{"formula": "Li3Al2H9", "sg": "P63/m", "xc": "r2SCAN+rVV10", "crystal density [g cm⁻³]": 0.74, "energy relative to the most stable decomposition products [meV atom⁻¹]": 94, "cohesion energy [eV per atom]": 2.57}
{"formula": "Bi2SCl4", "sg": "P21/m, #11", "xc": "HSE", "calculated smallest direct gap [eV]": 2.63, "bandgap calculated with spin–orbit coupling (SOC) [eV]": 2.13}
{"formula": "Y2Al25N27", "sg": "F222, #22", "xc": "HSE", "bandgap calculated with spin–orbit coupling (SOC) [eV]": 3.71}
{"formula": "CuInSi2P4(110) surface", "sg": "I-4, #82", "xc": "r²SCAN", "remark": "may be polar", "surface energy γ [J/m²]": 1.0}